DFT results

At the r²SCAN+rVV10 level, monoclinic TlSbP2S6 [P21] shows an energy offset between the first and second valence bands of 0.00 eV.
According to r²SCAN, trigonal AlPaGeO6 [P-31c] has an energy offset between the first and second valence bands of 0.22 eV.